- LuScSi2O7 (C2), neutral O vacancy (site 2 of 4), 33-atom cell, from the pure elements: r2SCAN meta-GGA ΔE<sub>f</sub> 6.46 eV
- alpha-W, neutral B interstitial (B<sub>i</sub>), 32-atom cell, from the pure elements: DFT (PBE) ΔE<sub>f</sub> 2.21 eV
- Ga<sub>3</sub>P<sub>2</sub>Bi (I-4m2), neutral interstitial Ga (Ga<sub>i</sub>), 30-atom cell, from the pure elements: PBEsol+D3(BJ) (remark: doubtful: it includes the strain energy of another functional's geometry) ΔE<sub>f</sub> 1.08 eV
- calcium cadmium antimonide (CaCd<sub>2</sub>Sb<sub>2</sub>) (P-3m1), neutral Cd vacancy (V<sub>Cd</sub>), 30-atom cell, from the pure elements: DFT (PBEsol) ΔE<sub>f</sub> 1.12 eV
- cobalt nickel silicide (CoNi<sub>3</sub>Si<sub>8</sub>) (Pm-3m), neutral Ni vacancy (V<sub>Ni</sub>), 24-atom cell, from the pure elements: r2SCAN meta-GGA (remark: doubtful: it includes the strain energy of another functional's geometry) ΔE<sub>f</sub> 2.81 eV
- NbSn2S4Se2 (P3m1), neutral Sn interstitial, 36-atom cell, from the pure elements: optB86b-vdW (remark: doubtful: it includes the strain energy of another functional's geometry) ΔE<sub>f</sub> 1.07 eV
- Be-Cu compound Be<sub>3</sub>Cu (C2/m), neutral Cu vacancy (V<sub>Cu</sub>), 24-atom cell, Cu-rich: revPBE (remark: doubtful: it includes the strain energy of another functional's geometry) ΔE<sub>f</sub> 0.95 eV
- hafnium tin sulfide (HfSn<sub>3</sub>S<sub>8</sub>) (Cm), neutral S vacancy (V<sub>S</sub>) (site 1 of 8), 24-atom cell, from the pure elements: PET-OMat-S+D3(BJ) (machine-learned potential) ΔE<sub>f</sub> 1.85 eV
- beta-SrSi<sub>2</sub> (I4<sub>1</sub>/amd), neutral Si vacancy (V<sub>Si</sub>), 30-atom cell, Sr-rich: DFT (PBE) ΔE<sub>f</sub> 0.05 eV
- WSSe (Pm), neutral S vacancy (V<sub>S</sub>) (site 4 of 4), 24-atom cell, from the pure elements: MACE-MPA-0 (machine-learned potential) (remark: doubtful: it includes the strain energy of another functional's geometry) ΔE<sub>f</sub> 2.93 eV
- ordered In<sub>0.5</sub>Al<sub>0.5</sub>N (P3m1), neutral In vacancy (V<sub>In</sub>), 36-atom cell, from the pure elements: WC (remark: doubtful: it includes the strain energy of another functional's geometry) ΔE<sub>f</sub> 5.85 eV
- Co3Ni3P4 (Pmm2), neutral P vacancy (next to 4 Co and 3 Ni), 30-atom cell, from the pure elements: MACE-MPA-0 (machine-learned potential) ΔE<sub>f</sub> 1.83 eV
- cubic BaSnO<sub>3</sub> (Pm-3m), neutral interstitial O (O<sub>i</sub>), 40-atom cell, from the pure elements: PBE+D3(BJ) (remark: doubtful: it includes the strain energy of another functional's geometry) ΔE<sub>f</sub> 1.55 eV
- ZrTiH4 (C2/m), neutral O interstitial, 24-atom cell, from the pure elements: WC (remark: doubtful: it includes the strain energy of another functional's geometry) ΔE<sub>f</sub> -3.20 eV
- MgPb<sub>2</sub>S<sub>2</sub>Se (C2/m), neutral Mg vacancy (V<sub>Mg</sub>), 30-atom cell, from the pure elements: DFT-LDA ΔE<sub>f</sub> 3.43 eV
- Al8C3N4 (R-3m), neutral Al-on-C antisite (6-fold site), 45-atom cell, from the pure elements: DFT (PBEsol) ΔE<sub>f</sub> 5.32 eV
- ordered Sn<sub>0.25</sub>Ge<sub>0.75</sub> (P6<sub>3</sub>mc), neutral Ge vacancy (V<sub>Ge</sub>) (next to 1 Ge and 3 Sn), 32-atom cell, Ge-rich: PET-OMAD-S (machine-learned potential) ΔE<sub>f</sub> 1.28 eV
- Sr-Au compound SrAu<sub>2</sub> (P6/mmm), neutral Sr vacancy (V<sub>Sr</sub>), 36-atom cell, Sr-rich: revTPSS (remark: doubtful: it includes the strain energy of another functional's geometry) ΔE<sub>f</sub> 3.78 eV
- Th<sub>2</sub>N<sub>2</sub>Se (I4/mmm), neutral N vacancy (V<sub>N</sub>), 25-atom cell, from the pure elements: MACE-MPA-0+D3(BJ) (machine-learned potential) ΔE<sub>f</sub> 3.52 eV
- Tl-Bi compound TlBi<sub>2</sub> (P6/mmm), neutral Bi vacancy (V<sub>Bi</sub>), 36-atom cell, Bi-rich: DFT (PBE) ΔE<sub>f</sub> 0.37 eV
- C15 CaAl<sub>2</sub> (Fd-3m), neutral Ca vacancy (V<sub>Ca</sub>), 24-atom cell, Al-rich: SevenNet-l3i5 (machine-learned potential) ΔE<sub>f</sub> 0.85 eV
- Sn<sub>5</sub>SiGe<sub>6</sub> (P31m), neutral Ge vacancy (V<sub>Ge</sub>) (site 1 of 3), 36-atom cell, from the pure elements: DFT (PBE) ΔE<sub>f</sub> 1.56 eV
- Au-In-Sn compound Au<sub>2</sub>In<sub>3</sub>Sn (R3m), neutral Au antisite on the In site (Au<sub>In</sub>) (site 1 of 3), 24-atom cell, from the pure elements: PET-OMAD-S (machine-learned potential) ΔE<sub>f</sub> 0.32 eV
- ordered Hf<sub>0.25</sub>Ti<sub>0.75</sub>N (C2/m), neutral Hf antisite on the Ti site (Hf<sub>Ti</sub>) (site 1 of 2), 32-atom cell, from the pure elements: MACE-MPA-0 (machine-learned potential) ΔE<sub>f</sub> -0.01 eV
- CdHfO3 (Cm), neutral H interstitial, 30-atom cell, from the pure elements: DFT (PBEsol) (remark: doubtful: it includes the strain energy of another functional's geometry) ΔE<sub>f</sub> 0.98 eV
- Mo<sub>4</sub>SSe<sub>3</sub>Te<sub>4</sub> (Pm), neutral Se vacancy (V<sub>Se</sub>) (site 1 of 3), 24-atom cell, from the pure elements: r²SCAN+rVV10 ΔE<sub>f</sub> 3.42 eV
- gallium aluminum oxide (GaAlO<sub>3</sub>) (R3c), neutral Al antisite on the Ga site (Al<sub>Ga</sub>), 40-atom cell, from the pure elements: PBE+D3 (remark: doubtful: it includes the strain energy of another functional's geometry) ΔE<sub>f</sub> -3.07 eV
- ordered Ge<sub>0.5</sub>Si<sub>2.5</sub>N<sub>4</sub> (I-4), neutral Si vacancy (V<sub>Si</sub>) (site 2 of 2), 28-atom cell, from the pure elements: PBEsol+D3 (remark: doubtful: it includes the strain energy of another functional's geometry) ΔE<sub>f</sub> 10.37 eV
- niobium molybdenum sulfide (NbMoS<sub>4</sub>) (P-3m1), neutral S antisite on the Mo site (S<sub>Mo</sub>), 36-atom cell, from the pure elements: PET-OMat-S (machine-learned potential) (remark: doubtful: it includes the strain energy of another functional's geometry) ΔE<sub>f</sub> 6.18 eV
- GeSi<sub>13</sub> (R3m), neutral Si vacancy (V<sub>Si</sub>) (site 2 of 13), 42-atom cell, Si-rich: DFT (PBE) ΔE<sub>f</sub> 3.47 eV
- NbP (I41md), neutral Nb vacancy, 36-atom cell, P-rich: DFT (PBEsol) (remark: doubtful) ΔE<sub>f</sub> 2.61 eV
- In5AlP4As2 (P3m1), neutral P-on-As antisite (next to 4 In), 36-atom cell, from the pure elements: r2SCAN meta-GGA (remark: doubtful) ΔE<sub>f</sub> -0.03 eV